compound & symmetry & theory & result \\
\hline
tetragonal Ba$_9$In$_4$N & I4/m, #87 & DFT (r2SCAN) & mean Bader basin volume (Ba) 35.8 Å³; mean Bader basin volume (In) 62.5 Å³; mean Bader basin volume (N) 20.1 Å³ \\
BaPt3Ga5 & Cmcm & DFT (r2SCAN) & mean Bader basin volume (Ba) 26.3 Å³; mean Bader basin volume (Pt) 25.1 Å³; mean Bader basin volume (Ga) 14.7 Å³ \\
Ba4Pt3Ge & Pmm2 & DFT (r2SCAN) & mean Bader basin volume (Ba) 29.1 Å³; mean Bader basin volume (Pt) 33.8 Å³; mean Bader basin volume (Ge) 30.7 Å³ \\
cubic K$_2$CdZnF$_6$ & Fm$\bar{3}$m, #225 & DFT (r2SCAN) & mean Bader basin volume (K) 19.4 Å³; mean Bader basin volume (Cd) 13.5 Å³; mean Bader basin volume (Zn) 8.2 Å³; mean Bader basin volume (F) 14.8 Å³ \\
tetragonal Zn(BH$_4$)$_2$ & I4$_1$22, #98 & DFT (r2SCAN) & mean Bader basin volume (Zn) 10.8 Å³; mean Bader basin volume (B) 3.6 Å³; mean Bader basin volume (H) 9.6 Å³ \\
τ-Ta$_2$Co$_{21}$B$_6$ & - & DFT (r2SCAN) & mean Bader basin volume (Ta) 12.6 Å³; mean Bader basin volume (Co) 10.3 Å³; mean Bader basin volume (B) 7.4 Å³ \\
RhPS4 & P-1 & r2SCAN+rVV10 & mean Bader basin volume (Rh) 14.9 Å³; mean Bader basin volume (P) 10.6 Å³; mean Bader basin volume (S) 25.8 Å³ \\
tetragonal Mn$_2$HfGe$_4$O$_{12}$ & P4/nbm, #125 & r2SCAN+U & mean Bader basin volume (Mn) 10.6 Å³; mean Bader basin volume (Hf) 9.7 Å³; mean Bader basin volume (Ge) 7.3 Å³; mean Bader basin volume (O) 13.8 Å³ \\
trigonal Zr$_2$TiC$_3$ & P$\bar{3}$m1, #164 & DFT (r2SCAN) & mean Bader basin volume (Zr) 11.2 Å³; mean Bader basin volume (Ti) 8.4 Å³; mean Bader basin volume (C) 13.9 Å³ \\
monoclinic Mg$_2$VNi$_3$Bi$_3$ & Cc, #9 & DFT (r2SCAN) & mean Bader basin volume (Mg) 6.3 Å³; mean Bader basin volume (V) 12.9 Å³; mean Bader basin volume (Ni) 18.1 Å³; mean Bader basin volume (Bi) 30.7 Å³ \\
orthorhombic Rb$_2$AuTaTe$_4$ & Fddd, #70 & r2SCAN+rVV10 & mean Bader basin volume (Rb) 30.8 Å³; mean Bader basin volume (Au) 27.6 Å³; mean Bader basin volume (Ta) 18.0 Å³; mean Bader basin volume (Te) 47.2 Å³ \\
monoclinic Y$_6$Sb$_3$AsSe$_2$ & C2/m, #12 & r2SCAN+rVV10 & mean Bader basin volume (Y) 16.4 Å³; mean Bader basin volume (Sb) 40.1 Å³; mean Bader basin volume (As) 34.9 Å³; mean Bader basin volume (Se) 33.3 Å³ \\
rhombohedral Au$_6$Zn$_7$ & R$\bar{3}$m, #166 & DFT (r2SCAN) & mean Bader basin volume (Au) 20.0 Å³; mean Bader basin volume (Zn) 11.9 Å³ \\
Ni3GaB & P63/mmc & DFT (r2SCAN) & mean Bader basin volume (Ni) 11.0 Å³; mean Bader basin volume (Ga) 12.3 Å³; mean Bader basin volume (B) 6.5 Å³ \\
Ni6PdO8 & Fm-3m & r2SCAN+U & mean Bader basin volume (Ni) 8.6 Å³; mean Bader basin volume (Pd) 9.9 Å³; mean Bader basin volume (O) 10.8 Å³ \\
orthorhombic La$_2$CuAg & Pmn2$_1$, #31 & DFT (r2SCAN) & mean Bader basin volume (La) 26.7 Å³; mean Bader basin volume (Cu) 25.1 Å³; mean Bader basin volume (Ag) 28.8 Å³ \\